Simulation summary

* H-capped Ge(110) (H:Ge = 1:1 in the top layer) carrying 0.7 adsorbed O per nm², reaction O(g) → O(surface), A = 1.36 nm² per surface cell: HSE06//r2SCAN+rVV10 (remark: r2SCAN+rVV10 missed its lab check on metals) coverage-averaged reaction energy, 0 → this coverage -5.17 eV
* Nb(110) surface carrying 6.5 adsorbed nitrogen atoms per nm², with no termination before adsorption, reaction N(g) → N(surface), A = 0.92 nm² per surface cell: RPBE//r2SCAN+rVV10 (remark: r2SCAN+rVV10 missed its lab check; a rebuilt layer, which a real surface needn't reach) coverage-averaged reaction energy, 0 → this coverage -7.20 eV
* reconstructed C54 TiSi₂(001) slab with 5.1 F per nm² adsorbed, reaction 1/2 F2(g) → F(surface), A = 1.57 nm² per surface cell: rev-vdW-DF2//r2SCAN+rVV10 (remark: not checked against measurements; a rebuilt layer, which a real surface needn't reach) coverage-averaged reaction energy, 0 → this coverage -4.45 eV, ΔE_r averaged over the coverage interval starting at 3.8 nm⁻² and ending at this coverage -4.40 eV
* Rh(111) surface carrying 1.3 adsorbed bromine atoms per nm², with no termination before adsorption, reaction HBr(g) → Br(surface) + 1/2 H2(g), A = 0.75 nm² per surface cell: rev-vdW-DF2//r2SCAN+rVV10 (remark: r2SCAN+rVV10 missed its lab check; its electronic state is in doubt; r2SCAN+rVV10's magnetism here may be an artefact) coverage-averaged reaction energy, 0 → this coverage -1.71 eV
* 4H-SiC(0001) terminated by one H per top-layer Si atom, after adsorption of 4.1 HCl nm⁻², reaction HCl(g) → HCl(surface, split or whole), A = 0.98 nm² per surface cell: HSE06//r2SCAN+rVV10 (remark: r2SCAN+rVV10 missed its lab check on metals; a rebuilt layer, which a real surface needn't reach; on the hexagonally stacked one of this polytype's two terraces) coverage-averaged reaction energy, 0 → this coverage -0.45 eV, ΔE_r averaged over the coverage interval starting at 3.1 nm⁻² and ending at this coverage -0.60 eV